Computed values

GGA-PBEsol predicts that sodium chromium oxide (No. 12) has a me* of 1.58 mₑ. PET-OMAD-S (machine-learned potential) predicts that nonacobalt octasulfide (No. 225) (+2% (001) biaxial strain, out-of-plane dimension fixed) has a ΔE vs. the undeformed cell of 10.65 meV atom⁻¹ and an average of the two in-plane principal stresses (tension taken as positive) of 6.159 GPa.